Calculated properties

[PBEsol+DMFT] D019 Fe3Ga, uniaxial strain ε = -1% along [0001]: largest lasting moment of a d shell in the paramagnet = 1.441 μB, largest instantaneous moment of a d shell = 2.172 μB, mass enhancement of the quasiparticles = 3.697
[PBEsol+DMFT] FePt6Pd intermetallic (Pmm2), same cell size and shape as FeCo6Pd: largest lasting moment of a d shell in the paramagnet = 2.024 μB, largest instantaneous moment of a d shell = 2.435 μB